transition-state theory on rev-vdW-DF2//r²SCAN+rVV10 (no better than guessing on published processes) run on bare TiN(100) vs. amorphous Al2O3 (7.2 OH nm⁻²), initial uptake of bis(ethylbenzene)molybdenum after the inhibitor acetic acid (100 Pa; a full layer wherever it stays), 10 Pa precursor partial pressure (remark: this method missed its lab check on sticking probabilities; first steps on ideal surfaces, not a film's selectivity; one patch of a glass that a learned potential made; the slab has a lower form; this approach missed its lab check on selectivity; uptake on Al2O3 is rough; uptake on TiN(100) is rough) finished: log10 of the uptake rate ratio, TiN(100) versus Al2O3, 150 °C = -28.8, log10 of the uptake rate ratio, TiN(100) versus Al2O3, 250 °C = -23.5, log10 of the uptake rate ratio, TiN(100) versus Al2O3, 350 °C = -19.8